DFT results

| Compound | Symmetry | Functional | Result |
|---|---|---|---|
| Rh4TiY2As3 | No. 115 | r²SCAN | number of electrons in occupied 4s states per As atom 1.5; EF-referenced center of mass of the occupied As 4s partial DOS -12.28 eV; number of electrons in occupied 4p states per As atom 3.6; EF-referenced center of mass of the occupied As 4p partial DOS -4.54 eV |
| GaPd9La2 | No. 65 | r²SCAN | number of electrons in occupied 4s states per Ga atom 1.2; EF-referenced center of mass of the occupied Ga 4s partial DOS -6.95 eV; number of electrons in occupied 4p states per Ga atom 2.1; EF-referenced center of mass of the occupied Ga 4p partial DOS -3.28 eV |
| Ga4ZrSc2 | No. 71 | r²SCAN | number of electrons in occupied 4p states per Ga atom 2.5; EF-referenced center of mass of the occupied Ga 4p partial DOS -2.85 eV |
| C12H10N2S2Sn | No. 2 | r2SCAN+rVV10 | number of electrons in occupied 2p states per N atom 3.7; occupied N 2p band centre relative to the VBM -3.76 eV; number of electrons in occupied 1s states per H atom 0.7; occupied H 1s band centre relative to the VBM -5.67 eV; number of electrons in occupied 5s states per Sn atom 1.1; occupied Sn 5s band centre relative to the VBM -7.08 eV |
| RuTh6Te2 | No. 189 | r2SCAN+rVV10 | number of electrons in occupied 5s states per Te atom 1.5; EF-referenced center of mass of the occupied Te 5s partial DOS -12.47 eV; number of electrons in occupied 5p states per Te atom 4.0; EF-referenced center of mass of the occupied Te 5p partial DOS -4.47 eV |
| GaCo3La6 | No. 11 | r²SCAN | number of electrons in occupied 4s states per Ga atom 1.3; EF-referenced center of mass of the occupied Ga 4s partial DOS -5.72 eV; number of electrons in occupied 4p states per Ga atom 2.1; EF-referenced center of mass of the occupied Ga 4p partial DOS -1.06 eV |
| Ga3RuCo2 | No. 123 | r²SCAN | number of electrons in occupied 4p states per Ga atom 2.2; EF-referenced center of mass of the occupied Ga 4p partial DOS -4.43 eV |
| β-NaFeO2-type lithium thiogallate | - | r²SCAN | number of electrons in occupied 4s states per Ga atom 0.9; occupied Ga 4s band centre relative to the VBM -7.05 eV; number of electrons in occupied 4p states per Ga atom 1.7; number of electrons in occupied 3p states per S atom 4.8; occupied S 3p band centre relative to the VBM -1.75 eV |
| C12H18N4NiO3 | No. 2 | r2SCAN+rVV10 | number of electrons in occupied 2p states per C atom 2.7; occupied C 2p band centre relative to the VBM -5.78 eV; number of electrons in occupied 2p states per O atom 4.8; occupied O 2p band centre relative to the VBM -3.76 eV |
| Ga2InPtLa | No. 129 | r²SCAN | number of electrons in occupied 5d states per La atom 2.1; EF-referenced center of mass of the occupied La 5d partial DOS -2.47 eV; number of electrons in occupied 4f states per La atom 0.2; EF-referenced center of mass of the occupied La 4f partial DOS -1.73 eV; number of electrons in occupied 5d states per Pt atom 8.9; EF-referenced center of mass of the occupied Pt 5d partial DOS -3.62 eV |
| In2Pd8Se | No. 123 | r²SCAN | number of electrons in occupied 4p states per Se atom 4.3; EF-referenced center of mass of the occupied Se 4p partial DOS -5.58 eV |
| VCs2As2 | No. 72 | r2SCAN+rVV10 | number of electrons in occupied 5p states per Cs atom 5.9; occupied Cs 5p band centre relative to the VBM -9.49 eV; number of electrons in occupied 3d states per V atom 3.8; occupied V 3d band centre relative to the VBM -1.49 eV; number of electrons in occupied 4s states per As atom 1.7; occupied As 4s band centre relative to the VBM -9.97 eV |
| Ir2TaZrSr | No. 119 | r²SCAN | number of electrons in occupied 4d states per Zr atom 3.1; EF-referenced center of mass of the occupied Zr 4d partial DOS -2.59 eV; number of electrons in occupied 5d states per Ta atom 4.0; EF-referenced center of mass of the occupied Ta 5d partial DOS -2.40 eV; number of electrons in occupied 5d states per Ir atom 8.0; EF-referenced center of mass of the occupied Ir 5d partial DOS -3.21 eV |
| Ta4CN3 | No. 221 | r²SCAN | number of electrons in occupied 5d states per Ta atom 3.3; EF-referenced center of mass of the occupied Ta 5d partial DOS -4.81 eV; number of electrons in occupied 2p states per C atom 3.4; EF-referenced center of mass of the occupied C 2p partial DOS -5.36 eV; number of electrons in occupied 2p states per N atom 4.2; EF-referenced center of mass of the occupied N 2p partial DOS -6.96 eV |
| YNaB12 | No. 225 | r²SCAN | number of electrons in occupied 4d states per Y atom 1.3; EF-referenced center of mass of the occupied Y 4d partial DOS -4.48 eV; number of electrons in occupied 2p states per B atom 2.5; EF-referenced center of mass of the occupied B 2p partial DOS -4.56 eV |
| VFe2Zn | P4/mmm | r²SCAN | number of electrons in occupied 3d states per V atom 4.0; EF-referenced center of mass of the occupied V 3d partial DOS -2.46 eV; number of electrons in occupied 3d states per Fe atom 6.8; EF-referenced center of mass of the occupied Fe 3d partial DOS -2.71 eV; number of electrons in occupied 3d states per Zn atom 9.9; EF-referenced center of mass of the occupied Zn 3d partial DOS -7.53 eV |
| Ga2Zn6Ag | No. 71 | r²SCAN | number of electrons in occupied 4p states per Ga atom 3.5; EF-referenced center of mass of the occupied Ga 4p partial DOS -3.33 eV |
| ZrMgSc2 | No. 99 | r²SCAN | number of electrons in occupied 3d states per Sc atom 1.9; EF-referenced center of mass of the occupied Sc 3d partial DOS -0.86 eV; number of electrons in occupied 4d states per Zr atom 3.4; EF-referenced center of mass of the occupied Zr 4d partial DOS -1.03 eV |
| LiH2As3O9 | P21/c | r²SCAN | number of electrons in occupied 2p states per O atom 4.9; occupied O 2p band centre relative to the VBM -2.37 eV |
| InZn5Y6 | No. 71 | r²SCAN | number of electrons in occupied 5p states per In atom 2.8; EF-referenced center of mass of the occupied In 5p partial DOS -1.88 eV |
| GaPoCl | No. 58 | r2SCAN+rVV10 | number of electrons in occupied 4s states per Ga atom 1.1; occupied Ga 4s band centre relative to the VBM -6.32 eV; number of electrons in occupied 4p states per Ga atom 1.8; number of electrons in occupied 6p states per Po atom 3.9; occupied Po 6p band centre relative to the VBM -2.12 eV; number of electrons in occupied 3p states per Cl atom 5.5 |
| CeLiOTe | No. 129 | r²SCAN | number of electrons in occupied 5s states per Te atom 1.7; occupied Te 5s band centre relative to the VBM -11.42 eV; number of electrons in occupied 5p states per Te atom 5.0; occupied Te 5p band centre relative to the VBM -2.92 eV |
| TiPtSi | F-43m | r²SCAN | number of electrons in occupied 3d states per Ti atom 2.8; occupied Ti 3d band centre relative to the VBM -1.91 eV; number of electrons in occupied 5d states per Pt atom 8.8; occupied Pt 5d band centre relative to the VBM -4.36 eV; number of electrons in occupied 3p states per Si atom 3.2; occupied Si 3p band centre relative to the VBM -3.00 eV |
| Co8LaP5 | No. 59 | r²SCAN | number of electrons in occupied 3p states per P atom 3.7; EF-referenced center of mass of the occupied P 3p partial DOS -5.52 eV |
| NaCs2BP2 | No. 12 | r2SCAN+rVV10 | number of electrons in occupied 5p states per Cs atom 5.9; occupied Cs 5p band centre relative to the VBM -8.86 eV; number of electrons in occupied 2p states per B atom 2.5; number of electrons in occupied 3p states per P atom 4.2; occupied P 3p band centre relative to the VBM -1.57 eV |
| Ir4La2Sb3As | No. 115 | r²SCAN | number of electrons in occupied 4p states per As atom 3.4; EF-referenced center of mass of the occupied As 4p partial DOS -4.50 eV |
| TiLaN2 | No. 129 | r²SCAN | number of electrons in occupied 5d states per La atom 1.7; EF-referenced center of mass of the occupied La 5d partial DOS -2.86 eV; number of electrons in occupied 4f states per La atom 0.2; EF-referenced center of mass of the occupied La 4f partial DOS -2.68 eV; number of electrons in occupied 3d states per Ti atom 2.3; EF-referenced center of mass of the occupied Ti 3d partial DOS -4.56 eV |
| CeLa2K3S6 | No. 12 | r2SCAN+rVV10 | number of electrons in occupied 4f states per Ce atom 1.2; occupied Ce 4f band centre relative to the VBM -0.26 eV; number of electrons in occupied 3p states per S atom 4.8; occupied S 3p band centre relative to the VBM -2.97 eV |
| YScCuZn | F-43m | r²SCAN | number of electrons in occupied 4d states per Y atom 2.6; EF-referenced center of mass of the occupied Y 4d partial DOS -1.95 eV; number of electrons in occupied 3d states per Sc atom 1.9; EF-referenced center of mass of the occupied Sc 3d partial DOS -1.61 eV; number of electrons in occupied 3d states per Cu atom 9.7; EF-referenced center of mass of the occupied Cu 3d partial DOS -3.12 eV |
| GaPt3Sr2Si4 | No. 115 | r²SCAN | number of electrons in occupied 5d states per Pt atom 9.0; EF-referenced center of mass of the occupied Pt 5d partial DOS -4.10 eV; number of electrons in occupied 4s states per Ga atom 1.1; EF-referenced center of mass of the occupied Ga 4s partial DOS -7.09 eV; number of electrons in occupied 4p states per Ga atom 2.3; EF-referenced center of mass of the occupied Ga 4p partial DOS -4.29 eV |
| YFe3Si2 | P6/mmm | r²SCAN | number of electrons in occupied 4d states per Y atom 2.3; EF-referenced center of mass of the occupied Y 4d partial DOS -2.51 eV; number of electrons in occupied 3d states per Fe atom 6.8; EF-referenced center of mass of the occupied Fe 3d partial DOS -2.56 eV; number of electrons in occupied 3p states per Si atom 3.0; EF-referenced center of mass of the occupied Si 3p partial DOS -3.89 eV |
| Al3ZnPd2Hf3 | No. 189 | r²SCAN | number of electrons in occupied 5d states per Hf atom 3.0; EF-referenced center of mass of the occupied Hf 5d partial DOS -2.75 eV; number of electrons in occupied 4d states per Pd atom 9.1; EF-referenced center of mass of the occupied Pd 4d partial DOS -4.43 eV; number of electrons in occupied 3d states per Zn atom 9.9; EF-referenced center of mass of the occupied Zn 3d partial DOS -8.36 eV |